Simulation summary

With DFT (PBEsol), we obtain for Co3RuSi4 (#146) a theoretical density of 7.212 g/cm^3, a mean nearest-neighbour (NN) spacing of 2.305 Å, a cell parameter a of 6.319 Å, a c of 7.796 Å and an average Ru-site bond length (13 nearest neighbors) of 2.586 Å.

With MACE-MPA-0+D3(BJ) (machine-learned potential), we obtain for YIn2AlO6 (#146) a volume of 12 Å3/atom.

With PBE0@PBE, we obtain for LiInHf2O6 (#146) (uniaxial [0001] strain of +2%, laterally clamped) a calculated lowest direct bandgap of 6.551 eV.

With PET-MAD-S 1.6 (machine-learned potential), we obtain for GeSi2O6 (#5) ((001) in-plane biaxial strain of -1%) a volume of 13 Å3/atom.

With DFT (PBE), we obtain for ScBiO2S (#107) a volume of 16 Å3/atom.

Calculations on FeNi2Sn3 (#65) with r2SCAN meta-GGA yield a density of states within about 0.2 eV of the Fermi energy of 0.541 states/eV per atom.

With PW91, we obtain for cubic perovskite potassium bismuthate a volume of 16 Å3/atom.

With PET-OMat-S (machine-learned potential), we obtain for lithium aluminum disulfide (#160) an incompressibility of 38 GPa.

Calculations on NbC (P-6m2) (on the lattice of NbN) with WC yield a density of states within about 0.2 eV of the Fermi energy of 0.736 states/eV per atom and an average Fermi velocity of 4.047 10⁵ m/s.

Calculations on Si11C (#8) ([010], [001] shear strain component = +4.5%) with GFN1-xTB (tight binding) yield a density of states within about 0.4 eV of the Fermi energy of 0.117 states/eV per atom, a strain energy of 3.534 meV/atom and a τ_shear of 1.514 GPa.

With PBE+D4, we obtain for zinc metasilicate (#8) ((001) in-plane biaxial strain of +1%) a calculated band-gap energy of 1.1 eV.

With MACE-MPA-0 (machine-learned potential), we obtain for MoCr3Si4 (#146) a volume of 13 Å3/atom.

Calculations on Cd5ZnO6 (P-3m1) (+3% biaxial strain in the (0001) plane) with DFT (PBEsol) yield a strain energy of 13.35 meV/atom and a mean biaxial stress (tension positive) of 5.779 GPa.

Calculations on a 2D slab of TiReS2Se2 with DFT (PBEsol) yield an E_form of -0.8 eV per atom.

With DFT-LDA, we obtain for wurtzite SiGe (P63mc) (+1% uniaxial strain along [1-100]) a strain energy of 1.048 meV/atom and a uniaxial stress (tension positive) of 1.629 GPa.

Calculations on GaAlN2 (P3m1) with DFT (PBE) yield a cell parameter a of 3.173 Å, a c of 10.28 Å, a theoretical density of 4.622 g/cm^3, a mean nearest-neighbour (NN) spacing of 1.925 Å, a shortest bond length from Ga to its first coordination sphere of 1.947 Å and a maximum first-shell bond length around gallium of 1.986 Å.